Computed values

| Compound | Space group | Functional | Remark | Result |
|---|---|---|---|---|
| monoclinic Fe<sub>2</sub>Rb<sub>3</sub>Cl<sub>8</sub> | C2/m | r2SCAN+U+rVV10 | - | magnetic moment 0.00 μB per atom |
| tetragonal CeLaSe<sub>2</sub>F<sub>2</sub> | P4mm | r2SCAN shifted to the HSE06 gap | - | long-wavelength refractive index 2.34; ε<sub>∞</sub> 5.46; 589 nm refractive index 2.48; zero-frequency electronic birefringence Δn(0) 0.172; refractive-index anisotropy at 589 nm 0.273; energy at which direct absorption first reaches 1 per micrometre 2.07 eV |
| tetragonal CuPdSr<sub>2</sub>N | P4/mmm | r²SCAN | - | C<sub>11</sub> 123 GPa; C<sub>12</sub> 32.0 GPa; C<sub>13</sub> 30.2 GPa; C<sub>33</sub> 185 GPa; C<sub>44</sub> 24.5 GPa; C<sub>66</sub> 35.6 GPa |
| trigonal Hf<sub>3</sub>CN<sub>2</sub> | P-3m1 | r²SCAN | metallic, and in good metals electrons carry most of the heat | electron thermal conductivity k<sub>e</sub> at 300 K (WF law) 52 W/m-K; bulk-to-shear modulus ratio 1.43; compressional wave velocity 6.21 km s⁻¹; shear-wave speed c<sub>s</sub> 3.74 km s⁻¹; average elastic wave velocity v<sub>m</sub> 4.13 km s⁻¹; Debye temp. 539 K; amorphous limit of the lattice thermal conductivity 1.5 W/m-K |
| orthorhombic Pt<sub>5</sub>Pd<sub>6</sub>Rh | Immm | r²SCAN | - | N(E<sub>F</sub>) including spin-orbit coupling 1.42 per eV per atom |
| tetragonal PdIrAs | P4/nmm | r²SCAN | metallic, and in good metals electrons carry most of the heat | bulk-to-shear modulus ratio 5.86; compressional wave velocity 4.10 km s⁻¹; shear-wave speed c<sub>s</sub> 1.53 km s⁻¹; average elastic wave velocity v<sub>m</sub> 1.73 km s⁻¹; Debye temp. 205 K; amorphous limit of the lattice thermal conductivity 0.63 W/m-K |
| monoclinic IrMgLi<sub>2</sub>O<sub>4</sub> | P2/m | HSE06 | - | computed band gap 1.10 eV |
| CeZnB5O10 | P21/c | r2SCAN+U | - | elastic shear modulus 74.5 GPa; Young's modulus 193 GPa; Poisson ratio (ν) 0.30; crystal density 4.41 g cm⁻³; K 158 GPa; universal anisotropy 0.55 |
| monoclinic manganese(III) phosphate (MnPO<sub>4</sub>) | C2/c | r2SCAN+U | - | Bader volume averaged over Mn sites 8.2 Å³; Bader volume averaged over P sites 2.8 Å³; Bader volume averaged over O sites 13.8 Å³ |
| orthorhombic Zr<sub>2</sub>NiLaN<sub>4</sub> | Cmcm | r²SCAN | - | DOS at E<sub>F</sub> 0.25 per eV per atom |
| NbPd8Zn2 | C2/m | r²SCAN | - | EFG tensor eigenvalue V<sub>zz</sub> for Nb -0.78 ×10²¹ V/m²; Nb-site field-gradient asymmetry parameter 0.66; Nb quadrupolar coupling magnitude 6.03 MHz; max. NQR freq. (Nb) 0.970 MHz; EFG tensor eigenvalue V<sub>zz</sub> for Zn -1.90 ×10²¹ V/m²; Zn-site field-gradient asymmetry parameter 0.24 |
| rhombohedral Pd<sub>3</sub>NiCa<sub>2</sub> | R-3m | r²SCAN | - | magnetic moment 0.05 μB per atom |
| rhombohedral FeV<sub>3</sub>Zr<sub>2</sub> | R-3m | r²SCAN | - | elastic shear modulus 47.8 GPa; Young's modulus 126 GPa; Poisson ratio (ν) 0.32; crystal density 6.71 g cm⁻³; K 116 GPa; universal anisotropy 0.48 |
| monoclinic MnMg<sub>2</sub>Ba<sub>2</sub>F<sub>10</sub> | C2/m | r2SCAN+U | - | formation energy relative to the convex hull 0.0 meV atom⁻¹; crystal density 4.57 g cm⁻³ |
| tetragonal FeCd<sub>6</sub>O<sub>8</sub> | I4/mmm | r2SCAN+U shifted to the HSE06 gap | - | long-wavelength refractive index 2.35; ε<sub>∞</sub> 5.53; 589 nm refractive index 2.46; zero-frequency electronic birefringence Δn(0) 0.105; refractive-index anisotropy at 589 nm 0.405; energy at which direct absorption first reaches 1 per micrometre 1.37 eV |
| Ba3TiNb2O9 | P-3m1 | r2SCAN+U | - | worst-axis ρ<sub>0λ</sub> 26.7 ×10⁻¹⁶ Ω m² |
| trigonal InAg<sub>2</sub>YO<sub>4</sub> | P-3m1 | r²SCAN | - | bulk-to-shear modulus ratio 3.97; compressional wave velocity 4.99 km s⁻¹; shear-wave speed c<sub>s</sub> 2.17 km s⁻¹; average elastic wave velocity v<sub>m</sub> 2.45 km s⁻¹; Debye temp. 291 K; amorphous limit of the lattice thermal conductivity 0.83 W/m-K |
| tetragonal Ca<sub>4</sub>AsS<sub>2</sub>Br | I4/mmm | r2SCAN+rVV10 | - | number of electrons in occupied 4p states per Br atom 5.7; normalized first moment of the occupied Br 4p projected density of states about the VBM -5.14 eV |
| orthorhombic ZnNi<sub>2</sub>Nb | Pmmn | r²SCAN | - | elastic shear modulus 45.0 GPa; Young's modulus 125 GPa; Poisson ratio (ν) 0.39; crystal density 8.87 g cm⁻³; K 192 GPa; universal anisotropy 3.7 |
| Tl2CeAs2O6 | C2/m | r2SCAN+rVV10 | - | number of electrons in occupied 2p states per O atom 4.8; normalized first moment of the occupied O 2p projected density of states about the VBM -3.31 eV |
| monoclinic GaInZnTe<sub>2</sub>S<sub>2</sub> | C2 | r2SCAN+rVV10 | - | Bader volume averaged over Zn sites 15.3 Å³; Bader volume averaged over In sites 21.6 Å³; Bader volume averaged over Ga sites 15.0 Å³; Bader volume averaged over Te sites 39.3 Å³; Bader volume averaged over S sites 29.8 Å³ |
| orthorhombic BeKCsH<sub>4</sub> | Cmcm | HSE06 | - | computed band gap 4.95 eV |
| monoclinic SnPd<sub>2</sub>Ca<sub>2</sub> | C2/c | r²SCAN | metallic, and in good metals electrons carry most of the heat | electron thermal conductivity k<sub>e</sub> at 300 K (WF law) 17 W/m-K; bulk-to-shear modulus ratio 2.68; compressional wave velocity 4.05 km s⁻¹; shear-wave speed c<sub>s</sub> 2.02 km s⁻¹; average elastic wave velocity v<sub>m</sub> 2.27 km s⁻¹; Debye temp. 238 K; amorphous limit of the lattice thermal conductivity 0.56 W/m-K |
| hexagonal CuPd<sub>4</sub>La | P-6m2 | r²SCAN | - | average net Bader charge per La atom 1.69 e; average net Bader charge per Pd atom -0.42 e; average net Bader charge per Cu atom 0.00 e |
| rhombohedral K<sub>2</sub>IBr | R-3m | r2SCAN+rVV10 | - | conduction-band density-of-states effective mass 0.37 m_e; effective density of states in the conduction band at 300 K 5.6e+18 cm⁻³; energy separation between the two lowest conduction bands 1.67 eV; effective hole mass 2.8 m_e; hole density-of-states effective mass 4.9 m_e; effective density of states for holes at T = 300 K 2.8e+20 cm⁻³ |
| orthorhombic Cr<sub>2</sub>Zr | Cmcm | r²SCAN | - | real dielectric function ε<sub>1</sub>(633 nm) 3.3; imaginary dielectric function ε<sub>2</sub>(633 nm) 25 |
| tetragonal Sn<sub>3</sub>Pt<sub>4</sub>ScSr<sub>2</sub> | P-4m2 | r²SCAN | - | average net Bader charge per Sr atom 1.43 e; average net Bader charge per Sc atom 1.57 e; average net Bader charge per Pt atom -1.41 e; average net Bader charge per Sn atom 0.40 e |
| hexagonal In<sub>3</sub>PdRhTi<sub>3</sub> | P-6 | r²SCAN | - | average net Bader charge per Ti atom 1.34 e; average net Bader charge per Rh atom -1.65 e; average net Bader charge per Pd atom -1.36 e; average net Bader charge per In atom -0.34 e |
| monoclinic TaTmEu<sub>2</sub>O<sub>6</sub> | C2/m | r²SCAN | 4f levels left out | formation energy relative to the convex hull 10 meV atom⁻¹; crystal density 9.09 g cm⁻³; total magnetic moment without the Tm 4f contribution 14 μB per formula unit |
| hexagonal SnMnTi | P6<sub>3</sub>/mmc | r²SCAN | - | magnetic moment 0.68 μB per atom |
| double perovskite UCoSr<sub>2</sub>O<sub>6</sub> | - | r2SCAN+U | - | E<sub>form</sub> -2.95 eV per atom |
| monoclinic SnCa<sub>2</sub>SrTe<sub>4</sub> | P2/m | r2SCAN+rVV10 | - | formation energy relative to the convex hull 35 meV atom⁻¹; cohesive energy per atom 3.99 eV per atom; crystal density 4.95 g cm⁻³; heat of formation with spin-orbit effects included -1.498 eV per atom |